Crystal  Case  Method  E_vac − E_CBM [eV]
InScS3  nanosheet  PBEsol  5.87
Ge2MoCrTe6  nanosheet, ε_biax = +2% in plane  PBE  4.78